DFT results

crystal & symmetry & method & band gap calculated with the modified Becke–Johnson potential [eV] & experiment \\
\hline
Ta$_{2}$SeI$_{6}$ & #2 & mBJ & 0.81 & - \\
Si & #178 & mBJ & 2.02 & Si (diamond, Fd-3m): band gap 1.17 eV \\